Simulation summary

crystal  space group  case  method  result
Eu3SnI8  P-3m1  -  DFT-PBEsol  Hubbard-I promotion energy of an f electron into empty conduction states 2.6 eV
Cs6RbTlO4  P3m1, no. 156  -  r2SCAN+rVV10  V/N 30.9 Å³/atom
SmMg2Cu  Cmcm, no. 63  -  DFT-r2SCAN  formation energy -0.17 eV atom⁻¹
RhIrBe2  I4/mmm, no. 139  -  DFT-r2SCAN  formation energy -0.61 eV atom⁻¹
magnesium dichromate (MgCr2O7)  Ama2, no. 40  -  DFT-PBE  theoretical density 1.23 g/cc; energy relative to competing phases 24 meV/atom; atomisation energy per atom 5.09 eV atom⁻¹
scheelite-type thallium perrhenate  -  without spin polarization  DFT-HSE06  formation energy -1.50 eV atom⁻¹
NaBiSnS4  Pnma, no. 62  -  DFT-r2SCAN  V/N 23.5 Å³/atom
POI3  P2_1/m, no. 11  -  optB86b-vdW  net spin moment 0.00 μB/atom
KF3  I4_1/amd, no. 141  -  DFT-HSE06  computed E_gap 4.47 eV
NaTlFe2O6  P2_1, no. 4  -  r2SCAN+U  maximum local moment m_max 3.70 μ_B; net magnetization 0.00 T; E(lowest non-FM order) − E(FM) -4 meV per magnetic atom
Rh2CuBe3  P-3m1, no. 164  -  DFT-r2SCAN  shear modulus G 110 GPa; E 279 GPa
ScCrV2O6  C2/c, no. 15  -  DFT-PBE  theoretical density 4.21 g/cc; energy relative to competing phases 118 meV/atom; atomisation energy per atom 6.17 eV atom⁻¹